{"compound": "S6SnTiZr", "system": "Sb substitutional on S (site 1 of 2) in a sheet, 1 in 24", "method": "DFT-r2SCAN", "substitutional energy [eV]": 1.93}